Simulation summary

Calculations on In on Si's site next to Sb on Si's site in diamond cubic Si in Fd-3m (charge 0, atom: Sb with 3 Si at 2.53 Å and 1 In at 2.74 Å, part of the defect) with r2SCAN ΔSCF (remark: such values missed their lab check, which had only other elements; one k-point can split like atoms by about 0.3 eV) yield a core-level Sb 3d binding-energy shift (relative to Sb on Si's site at charge +1) of -0.73 eV, an initial-state part of the Sb 3d shift (relative to Sb on Si's site at charge +1) of -0.72 eV and a final-state (screening) part of the Sb 3d shift (relative to Sb on Si's site at charge +1) of -0.01 eV.